formula; case; method; remark; stable charge with the Fermi level at the VBM of GaN [e]; stable charge with the Fermi level at the CBM of GaN [e]
V_N–2F complex near the HfO2/GaN(0001) interface; in the GaN, 1.5 Å away from interface 1 with HfO2, gallium face (0001); HISS; "one site in one model; shallow levels aren't counted; includes a wider rearrangement of the stack"; 1; -1